Calculated properties

4H-SiC, Au incorporated on the C sublattice, 4H polytype, C(h) site, q = +1, no phonon-carrier scattering, defect concentration 1×10²⁰ cm⁻³, T = 300 K, RTA by HSE06 (partly with r2SCAN force constants) + T-matrix and Boltzmann transport (remark: the same calculation in r2SCAN missed its lab check on dopants that give free carriers; the defect's scattering is probably a little low; from a small supercell, whose images affect the defect strongly) => phonon frequency at 50% cumulative lattice thermal conductivity 6.4 THz, MFP at the 50% point of the phonon thermal conductivity accumulation function 64 nm